## clean (111) surface of copper, O atom (bonded to C, and to Cu of the surface) of intact adsorbed EtCOOH, coverage 1.14 per nm²
r2SCAN on r2SCAN+rVV10 geometries results
Bader charge on O in the ground state: -1.22 e
QTAIM charge of O in the presence of the core hole, including the hole's charge: -0.75 e
extra electrons in the adsorbate's Bader volumes with the core hole relative to the ground state (overestimate of charge transfer): 0.58

## CdTe (cadmium telluride) [F$\bar{4}$3m], Zn substituting for Cd at the (111) coherent twin boundary, a rotation twin, charge 0
r2SCAN meta-GGA results
Q$_{Bader}$(Zn), site nearest the fault plane: 0.63 e
nearest-neighbour distance of Zn at the site closest to the fault plane: 2.684 Å
Bader charge of Zn far from the fault: 0.63 e
nearest-neighbor distance of Zn far from the fault: 2.681 Å
ΔV$_{rel}$ at a site remote from the fault plane: -14.7 Å3

## stack of α-In2Se3-type Ga2Se3 (fourfold side down), α-In2Se3-type Ga2Se3 (fourfold side up) and α-In2Se3-type Ga2Se3 (fourfold side up) (bottom to top) in AbBcA BaCcB CbAaC stacking, sites lettered from the bottom, anions in capitals
r2SCAN+rVV10 results
remark: not checked against measurements
vdW gap d$_{vdW}$ between layers 1 and 2 from the bottom (atomic plane to atomic plane): 3.212 Å
vdW gap d$_{vdW}$ between layers 2 and 3 from the bottom (atomic plane to atomic plane): 3.285 Å

## glassy GaF$_{3}$, reaction Ga* + 3 F* + 3 Sn(acac)2(g) → Ga vacancy + Ga(acac)3(g) + 3 SnF(acac)(g) at a top Ga atom (originally bonded to 5 F), 1.39 nm² cell
r2SCAN+rVV10 results
remark: this method missed its lab check on which materials etch; one site of one small amorphous model
overall reaction energy per atom removed: 1.14 eV

## zinc-blende gallium arsenide [F$\bar{4}$3m], vacant As site, charge +2, spin 1/2, about C3v symmetry, nucleus: Ga with 3 As at 2.40 Å, 4.5 Å from the atom with the most spin
r2SCAN on HSE06 geometries results
remark: this charge is never the stable one
∫(ρ↑ − ρ↓) dV over the atom's Voronoi cell: 0.093 electrons

## pseudomorphic Re film on W(110), 3 monolayers
r2SCAN+rVV10 results
E$_{vac}$ − E$_{F}$: 4.92 eV
minimum interatomic distance between the first monolayer and substrate W: 2.70 Å
Bader charge per atom in the first layer: -0.22 e
surface-layer spin moment per atom, magnitude, from Hirshfeld analysis: 0.00 μ_B
d-band center of the top layer relative to the Fermi level: -0.68 eV

## L12 MgAg$_{3}$, r2SCAN structure
LAK + Boltzmann transport with a constant mean free path results
remark: the same calculation in r2SCAN missed its lab check
ordinary low-field Hall coefficient R$_{H}$ at 295 K (negative for electrons): -0.321 ×10⁻¹⁰ m³/C

## NiSi (nickel monosilicide) [Pnma], C atoms randomly occupying interstitial sites, 3.1 per 100 lattice sites, begun on the site that a DFT search chose
GGA-PBEsol results
remark: the interstitials may not be on their most stable site
minimum C–C nearest-neighbor distance: 3.00 Å
smallest separation between any carbon atom and its nearest nickel neighbour: 1.90 Å
smallest separation between any carbon atom and its nearest silicon neighbour: 1.81 Å
minimum Ni–Ni nearest-neighbor distance: 2.54 Å
smallest separation between any nickel atom and its nearest silicon neighbour: 2.16 Å
minimum Si–Si nearest-neighbor distance: 2.50 Å

## MoSi2 [I4/mmm], Sn migration by the vacancy mechanism, on Si's site, paired with a vacancy of Si
r2SCAN meta-GGA results
remark: not checked against measurements; may not be converged with the cell's size
impurity–vacancy binding energy (positive if attractive): 0.53 eV

## amorphous In-Ga-Zn oxide (In:Ga:Zn = 2:1:2), In atom (neighbours O at 2.09, 2.12, 2.13, 2.21, 2.23 and 2.46 Å; nearest metal Zn at 2.88 Å; 5.36 Å from the defect) at an O vacancy holding one H (charge 0; as H on metal; the missing O was bonded to 2 In and 1 Ga; nearest metals Ga at 1.6 Å, In at 1.8 Å, In at 3.2 Å, Ga at 3.2 Å and Zn at 3.5 Å)
LAK on r2SCAN geometries results
remark: a learned potential made the glass; this form is never the stable one in HSE06
s-orbital spin population in the atom's PAW sphere: 0.002 electrons
p-projected spin density integrated over the atomic PAW sphere: 0.001 electrons
d contribution to the atomic spin moment inside the PAW sphere: 0.001 electrons

## gas-phase reaction SnH3F → SnH3 + F
a collision-limit estimate on r2SCAN-D4//PBE0-D3(BJ) results
remark: not checked against measurements
log10 of an upper bound on the high-pressure rate constant in s⁻¹ at 200 °C: -36.6
log10 of an upper bound on the high-pressure rate constant in s⁻¹ at 300 °C: -27.3
log10 of an upper bound on the high-pressure rate constant in s⁻¹ at 400 °C: -20.7

## aqueous cleavage of the Si-O bond of SiH(SiH3)2-OH (a cluster model of silicon) by HF2⁻, 3 further explicit waters, etchant at 1 mol/L, associative path
ωB97M-V/SMD//B3LYP-D4 results
remark: this method missed its lab check
electronic energy ΔE of the prereaction complex referenced to the free reactants: -37.5 kJ mol⁻¹
relative electronic energy of TS1 (Si–F formation and 2 H transfers, separated reactants taken as zero): -11.8 kJ mol⁻¹
electronic energy ΔE of the addition intermediate referenced to the free reactants: -26.7 kJ mol⁻¹
ΔE$_{el}$(TS2, Si–O cleavage + 2 H transfers) vs. separated reactants: -5.2 kJ mol⁻¹
electronic energy of the product complex relative to the isolated reactants: -70.3 kJ mol⁻¹

## low-density a-InGaZnO$_{4}$ model with ρ = 5.53 g·cm⁻³, In atom (neighbours O at 2.11, 2.15, 2.18, 2.21, 2.21 and 2.24 Å; nearest metal Ga at 2.94 Å; 4.65 Å from the defect) at an O vacancy (charge +1; the missing O was bonded to 2 Ga and 3 Zn; nearest metals Ga at 1.6 Å, Zn at 2.3 Å, Zn at 2.4 Å, Ga at 2.4 Å and Zn at 2.4 Å)
HSE06 on r2SCAN geometries results
remark: a learned potential made the glass; this form is never the stable one in HSE06
s-orbital spin population in the atom's PAW sphere: 0.003 electrons
p-projected spin density integrated over the atomic PAW sphere: 0.001 electrons
d contribution to the atomic spin moment inside the PAW sphere: 0.001 electrons

## CH$_{2}$N* → HCN* + H* on the Al-terminated Al$_{3}$Ta(110) surface
optB88-vdW//rev-vdW-DF2 results
remark: the same calculation in rev-vdW-DF2 missed its lab check
activation barrier relative to the adsorbed reactant: 1.58 eV

## monoclinic HfO2(001) on amorphous SiO2, O atom (bonded to 1 Si at 1.63 Å and 2 Hf at 2.02 to 2.35 Å; 3.3 Å from the defect's centre; at the interface) at an O vacancy (charge -1; spin moment 1 μB; 0.2 Å into the monoclinic HfO2 from the interface) in a stack
PBEsol ΔSCF on HSE06 geometries results
remark: atoms' shifts narrowly missed their lab check; one small model of the interface
O 1s binding-energy shift excluding final-state screening, referenced to the average inside monoclinic HfO$_{2}$ without the defect: -0.63 eV
O 1s core-level shift due to final-state effects, taking as reference the mean line inside the defect-free monoclinic HfO$_{2}$ layer: 0.66 eV

## an O dangling bond (backed by three Hf) near the interface of amorphous HfO2 on monolayer WS2, 1.5 Å into the amorphous HfO2 from interface 2
HISS results
remark: one site in one model; shallow levels aren't counted; the defect moves or rebonds away from this site
stable charge state with the Fermi level at the VBM of monolayer WS$_{2}$: 1 e
stable charge state with the Fermi level at the conduction band minimum of monolayer WS$_{2}$: -1 e